{"formula": "ZrTiS4", "sg": "P21/m", "case": "(010) surface, 7.3 Å film", "xc": "DFT-PBEsol", "electron affinity [eV]": 5.07}
{"formula": "orthorhombic Sb₂S₃", "sg": "Pnma", "case": "2D slab, 2-layer-thick film", "xc": "r2SCAN+D3(BJ)", "electron affinity [eV]": 4.07}
{"formula": "tetragonal Bi₂O₂S", "sg": "I4/mmm", "case": "(100)-oriented surface, 7.6 Å thick", "xc": "DFT-PBE", "electron affinity [eV]": 3.22}
{"formula": "M-type LuTaO₄", "sg": "C2/c", "case": "(010)-oriented surface, 10.9 Å thick", "xc": "DFT-PBE", "electron affinity [eV]": 3.42}
{"formula": "trigonal Ga₂AlAs₃", "sg": "P3m1", "case": "(112̄0)-oriented surface, 8.1 Å thick", "xc": "DFT-PBE", "electron affinity [eV]": 3.99}
{"formula": "wurtzite MgSe", "case": "(112̄0)-oriented surface, 10.6 Å thick", "xc": "DFT (r2SCAN)", "electron affinity [eV]": 3.02}
{"formula": "rhombohedral GeBi₂Te₄", "sg": "R3m", "case": "2D slab, 1-layer-thick film", "xc": "DFT-PBE", "remark": "doubtful", "electron affinity [eV]": 4.20}
{"formula": "CdAs", "case": "(010)-cut slab, thickness ≈ 8 Å", "xc": "DFT-PBE", "electron affinity [eV]": 3.86}
{"formula": "rock-salt PbS", "case": "(001)-oriented surface, 15.0 Å thick", "xc": "DFT-PBE", "electron affinity [eV]": 3.55, "observed": "PbS (Fm-3m): electron affinity 4.6 eV (300 K)"}
{"formula": "Bi2Br3I3", "sg": "Cm", "case": "sheet, 1 layer", "xc": "PBE0@PBE", "remark": "doubtful", "electron affinity [eV]": 3.41}
{"formula": "orthorhombic SiGe", "sg": "Imm2", "case": "(100)-oriented surface, 5.9-Å-thick slab passivated with hydrogen", "xc": "HSE06@PBE", "electron affinity [eV]": 2.92}
{"formula": "orthorhombic Ta₂O₅", "sg": "Cmmm", "case": "(010)-oriented surface, 6.6 Å thick", "xc": "DFT-PBE", "electron affinity [eV]": 3.70, "observed": "Ta2O5 (phase not stated): electron affinity 3.3 eV"}